Within DFT (r2SCAN), Ga5Rh2Ba in No. 71 is found to have a width of hyperbolic range of 0.00 eV and a mean interband ε2 from 800 to 2500 nm of 34. Within DFT (r2SCAN), InPdRhLa in No. 187 is found to have a width of hyperbolic range of 0.00 eV and a mean interband ε2 from 800 to 2500 nm of 36. Within DFT (r2SCAN), GaCu2PdSr in No. 44 is found to have a width of hyperbolic range of 0.00 eV and a mean interband ε2 from 800 to 2500 nm of 37. Zr3Ag3S8 in No. 166 was studied in DFT (r2SCAN), where its width of hyperbolic range equals 0.00 eV and its mean interband ε2 from 800 to 2500 nm equals 3.4.